Computed values

We ran r²SCAN+rVV10 on Be5Sb2Te4 in I4_1/amd and found that its energy of formation is -0.31 eV/atom.
We ran HSE on MgNi2Ge2 in P-3m1 and found that its energy of formation is -0.33 eV/atom.
When AgCu2O4 in P21 is calculated with r²SCAN, the energy of formation is -0.47 eV/atom.
When titanium diphosphide in Pnma is calculated with r²SCAN, the energy of formation is -0.88 eV/atom.
We ran GGA-PBEsol on Zr7TiNi8BAs7 in Pm and found that its energy of formation is -0.92 eV/atom.
We ran r²SCAN+rVV10 on HfSn2O4 in P4_2/mbc and found that its energy of formation is -2.40 eV/atom.
We ran r²SCAN on Zn16Sn8Si8P31H in P1 and found that its energy of formation is -0.30 eV/atom.
When ZnSn(BO3)2 in R-3 is calculated with HSE, the energy of formation is -2.08 eV/atom.
When GeMo2O6 in Pbcn is calculated with r²SCAN, the energy of formation is -1.95 eV/atom.
We ran r²SCAN+rVV10 on KBiS2 in R-3m and found that its energy of formation is -0.95 eV/atom.
We ran r²SCAN on Sr9Lu3ScGa2O18 in P-3c1 and found that its energy of formation is -3.14 eV/atom.
When Ni3CoTe8 in R-3 is calculated with r²SCAN, the energy of formation is -0.15 eV/atom.
We ran r²SCAN on ordered Mg0.7Zn0.3O in Pmmm and found that its energy of formation is -2.54 eV/atom.
We ran r²SCAN+rVV10 on ThTe in Pm-3m and found that its energy of formation is -1.28 eV/atom.
We ran r²SCAN on V17S32 in P1 and found that its energy of formation is -1.06 eV/atom.
When K2Au3Te3 in P6_3/mcm is calculated with r²SCAN, the energy of formation is -0.55 eV/atom.
When HgCdS2 in P3m1 is calculated with r²SCAN+rVV10, the energy of formation is -0.49 eV/atom.
When Lu4Zr3O12 in P-1 is calculated with r²SCAN+rVV10, the energy of formation is -3.88 eV/atom.
We ran r²SCAN+rVV10 on KNaSbAsF10 in P-1 and found that its energy of formation is -2.67 eV/atom.
We ran r²SCAN on Y3Hf5N9 in Cm and found that its energy of formation is -1.92 eV/atom.
When Co5Al4Si in P4/mmm is calculated with r²SCAN, the energy of formation is -0.52 eV/atom.
When Cs3KW2O8 in P-3m1 is calculated with r²SCAN+U, the energy of formation is -2.33 eV/atom.
When Be2SiS2Br4 in Ibam is calculated with r²SCAN, the energy of formation is -1.02 eV/atom.
When Rb2PaTaO6 in Fm-3m is calculated with r²SCAN, the energy of formation is -3.10 eV/atom.